Holes in clinopyroxene CaZnGe2O6 in C2/c was studied in r2SCAN + SOC (remark: The holes are so heavy that they may hop rather than move in bands, which the calculation assumes), where its maximum PF/τ at 300 K equals 13 ×10¹⁰ W/(m K² s), its maximum PF/τ at 600 K equals 18 ×10¹⁰ W/(m K² s) and its maximum PF/τ at 900 K equals 18 ×10¹⁰ W/(m K² s).
N-type carriers in BeZnSn2As4 in I-4, tetragonal was studied in HSE06 + SOC, where its (S²σ/τ)_max at T = 300 K subject to abs(S) ≥ 100 μV/K equals 5.3 ×10¹⁰ W/(m K² s) and its (S²σ/τ)_max at T = 600 K subject to abs(S) ≥ 100 μV/K equals 41 ×10¹⁰ W/(m K² s).
Holes in CdGaPS in R3m, rhombohedral was studied in r2SCAN + SOC, where its maximum PF/τ at 300 K equals 9.6 ×10¹⁰ W/(m K² s), its maximum PF/τ at 600 K equals 27 ×10¹⁰ W/(m K² s) and its maximum PF/τ at 900 K equals 55 ×10¹⁰ W/(m K² s).
Holes in C2H4AgN5O5 in Cc was studied in r2SCAN + SOC (remark: The holes are so heavy that they may hop rather than move in bands, which the calculation assumes), where its maximum PF/τ at 300 K equals 2.6 ×10¹⁰ W/(m K² s), its maximum PF/τ at 600 K equals 2.1 ×10¹⁰ W/(m K² s) and its maximum PF/τ at 900 K equals 1.9 ×10¹⁰ W/(m K² s).